DFT results

1. CoO₈Cl₂, free-standing 2D crystal: MS1 E_vac − E_CBM 5.52 eV
2. Zn₂SnGeAs₄ (I4̄), (100) face, 14.4 Å film: HSEsol E_vac − E_CBM 4.55 eV
3. In₂MnNiO₆ (P2₁/c), (010) face, 10.6 Å film: PBEsol+U E_vac − E_CBM 5.09 eV
4. LaAuS₂ (C2/m), (010) face, 4.6 Å film: hybrid DFT (HSE06) E_vac − E_CBM 2.94 eV
5. CaSb₂F₁₂ (P1̄), free-standing 2D crystal, 2 layers: rVV10 E_vac − E_CBM 6.30 eV
6. Ga₅PSb₄ (Imm2), (100) face, 6.3 Å film: DFT (r2SCAN) E_vac − E_CBM 4.63 eV
7. GaAlNAs (Pmn2₁), (100) face, 3.5 Å film: DFT (PBEsol) E_vac − E_CBM 3.71 eV
8. MoO₂Cl₂, nitrogen-on-oxygen substitution (N_{O}) (site 2 of 2) in a sheet, 12.5% N: HSE12s E_vac − E_CBM 7.42 eV
9. Mg2Cd2STe3 (Cm), (010) surface, 8.9 Å film: hybrid DFT (HSE06) E_vac − E_CBM 3.41 eV
10. ZrS2I2 (P-1), sheet, 1 layer: HISS E_vac − E_CBM 4.29 eV
11. Cd₃Hg₂STe₄ (R3m), (112̄0) face, 4.5 Å film: EV93 E_vac − E_CBM 3.15 eV
12. NaInSe₂ (R3̄m), (112̄0) face, 9.9 Å film: DFT (r2SCAN) E_vac − E_CBM 3.70 eV
13. KLiCu₂Cl₄ (I222), (001) face, 16.0 Å film: DFT (PBEsol) E_vac − E_CBM 3.04 eV
14. InGaAl₂P₄ (I4̄2m), (100) face, 13.9 Å film: hybrid DFT (HSE06) E_vac − E_CBM 3.87 eV
15. Cd₂Zn₃S₂Te₃ (R3m), (112̄0) face, 8.4 Å film: DFT (PBEsol) E_vac − E_CBM 3.86 eV
16. MgBi₂F₁₂ (P1̄), free-standing 2D crystal, 1 layer: rVV10 E_vac − E_CBM 8.21 eV